Simulation summary

Calculations on C6NH6Br3 (space group P2_1/m) with r2SCAN+D4 yield a theoretical largest gap near EF of 3.790 eV and a theoretical occupied-unoccupied gap of 3.790 eV.
With DFT (PBEsol), we obtain for the (11-20) facet of Mg2LaZn2Sn2 (space group R-3m) (9.4-Å-thick slab) a work function of 3.89 eV.
Calculations on the (010) facet of InBiS2 (space group C2/m) (5.6-Å-thick slab) with HISS yield a theoretical minimum direct energy gap of 1.534 eV.
With HSE06 hybrid DFT, we obtain for a neutral La vacancy (next to 7 Pt) in La4Pt3Au (space group Pmm2) (32-atom cell) a N(E) within ~0.4 eV of EF of 0.628 states/eV per atom.
Calculations on MgZn2 (space group C2/c) with r2SCAN meta-GGA yield an a-axis length of 8.476 Å, a b of 4.743 Å, a c of 5.761 Å, a mass density of 5.282 g/cm3, an average distance from each atom to its closest neighbor of 2.720 Å and a cell angle beta (conventional cell) of 122.6 °. Measurements on MgZn2 (η', distorted Ni2In (B8_2) type, P21/m) find a density of 4.34 g/cm³ (density from lattice constants, precipitate in Al-Zn-Mg alloy, electron diffraction).
Calculations on MnFe2Pt2Ni (space group P4/mmm) with vdW-DF2 (remark: not the ground state) yield a N(E) within ~0.2 eV of EF of 0.796 states/eV per atom, a spin polarization around the Fermi energy of -48.09 % and a maximum site-projected spin moment of 3.615 μ_B.
Calculations on the (111) facet of L12 Ag3In (4.8-Å-thick slab) with r2SCAN meta-GGA yield an average distance from each atom to its closest neighbor of 2.958 Å, a slab thickness between the outermost nuclei of 2.770 Å and a separation of the closest pair of atoms of 2.955 Å.
Calculations on the (10-10) facet of FeCo3Ni3 (space group P6_3/m) (11.3-Å-thick slab) with r2SCAN meta-GGA yield a work function of 4.51 eV.
With r2SCAN meta-GGA, we obtain for a substitutional Pt impurity at the Rh site in IrRhZnAl (space group F-43m) (1/8 substitution) an a-axis length of 5.981 Å, a mean dopant-site bond length (CN = 8) of 2.620 Å and a lattice volume change on a per-atom basis of 0.329 %.
Calculations on the (11-20) surface of NiAgCu3 (space group R3m) (7.8 Å film) with EAM (force field) yield a surface energy of 1.42 J/m^2.
With vdW-DF-C09, we obtain for the neutral S vacancy (next to 2 As) in a sheet of AsS2 (30-atom cell, S-rich growth conditions) (remark: doubtful: it includes the strain energy of another functional's geometry) a defect formation enthalpy ΔHf of 1.02 eV.
Calculations on a substitutional Ag impurity at the Zn site in RbNaZnS2 (space group C2/c) (1/6 substitution) with DFT (PBEsol) yield a substitutional energy of 2.16 eV.